transition-state theory on optB88-vdW//r2SCAN+rVV10 gives the reaction RuO4 → RuO3* + O* at a full inhibitor layer of iodoethane (bound by EtI → C2H5* + I*; 1.7 per nm²), less one molecule per cell, on pristine TiN(100) (in-plane cell area 1.78 nm², pressure of the gas 10 Pa) (remark: not checked against measurements; from a constrained structure, not a true saddle; its electronic state is in doubt; no saddle was found; with estimated vibrations) a log10 of the reactive sticking coefficient at 250 °C of 0.0.